## gas-phase reaction of Ru(CH2CHCHCH2)(CO)2 with H2O giving the oxidative-addition product RuH(CH2CHCHCH2)(OH)(CO)2
transition-state theory with Eckart tunneling on PW6B95-D3(BJ)//ωB97X-D3(BJ) results
remark: the same calculation in ωB97M-V missed its lab check on rates; part of the path wasn't followed, so the barrier may be higher; may be far slower at low pressure
common logarithm of the high-pressure limiting rate coefficient in cm³ molecule⁻¹ s⁻¹ at 100 °C: -28.8
common logarithm of the high-pressure limiting rate coefficient in cm³ molecule⁻¹ s⁻¹ at 200 °C: -25.7
common logarithm of the high-pressure limiting rate coefficient in cm³ molecule⁻¹ s⁻¹ at 300 °C: -23.6
common logarithm of the high-pressure limiting rate coefficient in cm³ molecule⁻¹ s⁻¹ at 400 °C: -22.0

## polar orthorhombic ZrO2 (space group 29) with cation-site La at 6.25% and compensating O vacancies on 1.56% of the O sublattice, (001) thin film under +2% biaxial strain, one quasirandom Zr30La2O63 supercell
r2SCAN+rVV10 results
mean polar off-site displacement of the anion sublattice from fluorite: 0.247 Å